DFT results

ωB97M-V/C-PCM//B3LYP-D4 run on aqueous cleavage of the Ge-H bond of GeH(GeH3)2-H (a cluster model of germanium) by water (helped by NH3), 3 additional explicit water molecules, 1 M etchant, direct pathway without adduct formation (remark: this method missed its lab check; the change with temperature is unreliable; ωB97M-V's barriers for Ge and SiGe are far above those from measured etch rates) finished: base-10 logarithm of the per-bond Eyring rate in s⁻¹ at 80 °C and an etchant concentration of 1 mol L⁻¹ = -10.9